tetragonal AuGaZn₂ (P4/mmm), (110)-oriented surface, film thickness 4.9 Å; r2SCAN meta-GGA; avg. NN distance rNN: 2.574 Å; extent of the slab's atomic coordinates along the surface normal: 2.733 Å; shortest nearest-neighbor distance: 2.555 Å
tetragonal Al₃Rh₂Ru (P4/mmm), neutral boron interstitial (Bᵢ), relative to the pure elements, supercell of 24 atoms; DFT (PBEsol); formation enthalpy: 2.1 eV